clean Cu(100), ordered monolayer of the sulfonic acid C12H26O3S (R-SO3H → RSO3* + ½ H2, R = dodecyl), coverage 4.51 molecules nm⁻², 2 per surface cell by BEEF-vdW on rev-vdW-DF2 geometries (remark: this kind of calculation missed its lab check; such changes were mostly too negative) -> work function difference (coated minus uncoated) -0.97 eV
bare Cu<sub>2</sub>O(111) surface, ordered monolayer of the amine C10H6F17N (R-NH2 → RNH2*, R = 1H,1H,2H,2H-perfluorodecyl), coverage 3.23 molecules nm⁻², 1 per surface cell by optB88-vdW on rev-vdW-DF2 geometries (remark: this kind of calculation missed its lab check; such changes were mostly too negative; a non-stoichiometric surface may be more stable; includes a rearrangement of the surface) -> WF shift vs. uncoated substrate (flat-band vacuum-level step) -1.79 eV